{"compound": "an isolated pair of neutral Be and K atoms", "system": "lowest electronic state found, head-on collision, by centre-of-mass energy", "method": "scalar-relativistic MP2", "remark": "not checked against measurements", "distance of closest approach at 1000 eV [angstrom]": 0.2763, "distance of closest approach at 3000 eV [angstrom]": 0.1518}
{"compound": "isolated Ti⁰–Ni⁰ atom pair", "system": "lowest electronic state found, head-on collision, by centre-of-mass energy", "method": "scalar-relativistic MP2", "remark": "not checked against measurements; far from CCSD(T), as second order isn't enough", "distance of closest approach at 1 eV [angstrom]": 1.404, "distance of closest approach at 3 eV [angstrom]": 1.352, "distance of closest approach at 10 eV [angstrom]": 1.257, "distance of closest approach at 30 eV [angstrom]": 1.111}
{"compound": "an isolated pair of neutral Cu and Ru atoms", "system": "lowest electronic state found, head-on collision, by centre-of-mass energy", "method": "scalar-relativistic MP2", "remark": "not checked against measurements", "distance of closest approach at 1 eV [angstrom]": 1.815, "distance of closest approach at 3 eV [angstrom]": 1.705, "distance of closest approach at 300 eV [angstrom]": 0.817, "distance of closest approach at 1000 eV [angstrom]": 0.607, "distance of closest approach at 3000 eV [angstrom]": 0.434}
{"compound": "isolated Be⁰–Rb⁰ atom pair", "system": "lowest electronic state found, head-on collision, by centre-of-mass energy", "method": "scalar-relativistic MP2", "remark": "not checked against measurements", "distance of closest approach at 1 eV [angstrom]": 2.503, "distance of closest approach at 3 eV [angstrom]": 1.977, "distance of closest approach at 10 eV [angstrom]": 1.436, "distance of closest approach at 30 eV [angstrom]": 1.105, "distance of closest approach at 100 eV [angstrom]": 0.787, "distance of closest approach at 300 eV [angstrom]": 0.539}
{"compound": "an isolated pair of neutral Ge atoms", "system": "lowest electronic state found, head-on collision, by centre-of-mass energy", "method": "scalar-relativistic Hartree-Fock", "remark": "not checked against measurements", "distance of closest approach at 1 eV [angstrom]": 1.863, "distance of closest approach at 3 eV [angstrom]": 1.760, "distance of closest approach at 10 eV [angstrom]": 1.534, "distance of closest approach at 30 eV [angstrom]": 1.280, "distance of closest approach at 100 eV [angstrom]": 1.010, "distance of closest approach at 300 eV [angstrom]": 0.800}
{"compound": "isolated Ca⁰–As⁰ atom pair", "system": "lowest electronic state found, head-on collision, by centre-of-mass energy", "method": "scalar-relativistic Hartree-Fock", "remark": "not checked against measurements", "distance of closest approach at 1000 eV [angstrom]": 0.531, "distance of closest approach at 3000 eV [angstrom]": 0.3625}
{"compound": "isolated Ge⁰–Y⁰ atom pair", "system": "lowest electronic state found, head-on collision, by centre-of-mass energy", "method": "scalar-relativistic LDA", "remark": "not checked against measurements", "distance of closest approach at 1 eV [angstrom]": 1.870, "distance of closest approach at 3 eV [angstrom]": 1.781, "distance of closest approach at 10 eV [angstrom]": 1.597, "distance of closest approach at 30 eV [angstrom]": 1.369, "distance of closest approach at 100 eV [angstrom]": 1.090, "distance of closest approach at 300 eV [angstrom]": 0.837}
{"compound": "isolated Mo⁰–Pb⁰ atom pair", "system": "lowest electronic state found, head-on collision, by centre-of-mass energy", "method": "scalar-relativistic r²SCAN", "remark": "not checked against measurements; lacks spin-orbit coupling, which matters here", "distance of closest approach at 1 eV [angstrom]": 2.137, "distance of closest approach at 3 eV [angstrom]": 2.016, "distance of closest approach at 10 eV [angstrom]": 1.808, "distance of closest approach at 30 eV [angstrom]": 1.567, "distance of closest approach at 100 eV [angstrom]": 1.262}
{"compound": "isolated Mg⁰–La⁰ atom pair", "system": "lowest electronic state found, head-on collision, by centre-of-mass energy", "method": "scalar-relativistic PBE0", "remark": "not checked against measurements", "distance of closest approach at 1 eV [angstrom]": 2.359, "distance of closest approach at 3 eV [angstrom]": 2.110, "distance of closest approach at 10 eV [angstrom]": 1.748, "distance of closest approach at 30 eV [angstrom]": 1.426, "distance of closest approach at 100 eV [angstrom]": 1.055, "distance of closest approach at 300 eV [angstrom]": 0.779}
{"compound": "an isolated pair of neutral As and Bi atoms", "system": "lowest electronic state found, head-on collision, by centre-of-mass energy", "method": "scalar-relativistic MP2", "remark": "not checked against measurements", "distance of closest approach at 300 eV [angstrom]": 0.950}
{"compound": "isolated Zn⁰–Te⁰ atom pair", "system": "lowest electronic state found, head-on collision, by centre-of-mass energy", "method": "scalar-relativistic LDA", "remark": "not checked against measurements", "distance of closest approach at 1 eV [angstrom]": 1.859, "distance of closest approach at 3 eV [angstrom]": 1.760, "distance of closest approach at 10 eV [angstrom]": 1.579, "distance of closest approach at 30 eV [angstrom]": 1.359, "distance of closest approach at 100 eV [angstrom]": 1.101, "distance of closest approach at 300 eV [angstrom]": 0.878}
{"compound": "isolated Kr⁰–Au⁰ atom pair", "system": "lowest electronic state found, head-on collision, by centre-of-mass energy", "method": "scalar-relativistic ωB97M-V", "remark": "not checked against measurements", "distance of closest approach at 1000 eV [angstrom]": 0.707, "distance of closest approach at 3000 eV [angstrom]": 0.517}
{"compound": "isolated Ni⁰–Rb⁰ atom pair", "system": "lowest electronic state found, head-on collision, by centre-of-mass energy", "method": "scalar-relativistic Hartree-Fock", "remark": "not checked against measurements", "distance of closest approach at 3 eV [angstrom]": 2.264, "distance of closest approach at 10 eV [angstrom]": 1.656, "distance of closest approach at 30 eV [angstrom]": 1.308, "distance of closest approach at 100 eV [angstrom]": 1.021, "distance of closest approach at 300 eV [angstrom]": 0.803, "distance of closest approach at 1000 eV [angstrom]": 0.588}
{"compound": "an isolated pair of neutral Se and Ag atoms", "system": "lowest electronic state found, head-on collision, by centre-of-mass energy", "method": "scalar-relativistic PBE0", "remark": "not checked against measurements", "distance of closest approach at 1 eV [angstrom]": 1.863, "distance of closest approach at 3 eV [angstrom]": 1.770, "distance of closest approach at 10 eV [angstrom]": 1.593, "distance of closest approach at 30 eV [angstrom]": 1.376, "distance of closest approach at 100 eV [angstrom]": 1.120, "distance of closest approach at 300 eV [angstrom]": 0.894}
{"compound": "an isolated pair of neutral Mg atoms", "system": "lowest electronic state found, head-on collision, by centre-of-mass energy", "method": "scalar-relativistic Hartree-Fock", "remark": "not checked against measurements", "distance of closest approach at 1000 eV [angstrom]": 0.3464, "distance of closest approach at 3000 eV [angstrom]": 0.2119}
{"compound": "isolated V⁰–Kr⁰ atom pair", "system": "lowest electronic state found, head-on collision, by centre-of-mass energy", "method": "scalar-relativistic CCSD(T)", "remark": "not checked against measurements", "distance of closest approach at 1000 eV [angstrom]": 0.559}